Q: What does PET-MAD-S 1.6 (machine-learned potential) give for La₂RhAuC (space group P4/mmm, No. 123)?
A: The elastic constant C44 is 17.91 GPa, the Hill-averaged Poisson ratio is 0.344, the longitudinal wave velocity of the polycrystalline aggregate is 4.090 km s⁻¹, the speed of sound (shear waves, polycrystal) is 1.995 km s⁻¹ and the θD from elastic constants is 237.8 K.

Task: estimate the PBEsol result for CrZnSn₂O₆ (space group R3, No. 146).
Answer: heat of formation -1.5 eV per atom

Task: estimate the N12-SX result for Cs₄TlCl₅ (space group I4, No. 79) (-2.4% strain applied along the [100] axis).
Answer: calculated energy band gap 5.2 eV

Task: estimate the PBEsol result for LaPd₃Au₂ (space group P6/mmm, No. 191).
Answer: bulk modulus B 144 GPa